Calculated properties

With PBEsol on HSE06 geometries, we obtain for Pd on Si's site in zinc-blende SiGe (F-43m) (an ordered alloy, charge +1, spin 1/2, about C3v symmetry, nucleus: Pd with 4 Ge at 2.43 to 2.45 Å, part of the defect, 2.43 Å from the atom with the most spin) (remark: transition-metal guests' couplings missed their lab check; sensitive to the k-mesh; rough, as it's sensitive to the k-mesh; the orbital term is left out, and may be large) an A_iso(¹⁰⁵Pd) of -2.73 MHz and a dipolar ¹⁰⁵Pd hyperfine coupling constant T (A∥ = A_iso + 2T) of -17.0 MHz.

Calculations on oxygen vacancy in 1:2:1 amorphous In-Ga-Zn oxide (In:Ga:Zn cation ratio) (mean over sites) with HISS + transition-state theory with r²SCAN prefactors (remark: a learned potential made the glass; not checked against measurements) yield a log10(k/s⁻¹) for the lowest-barrier vacancy jump at 100 °C, q = +2 of 3.8.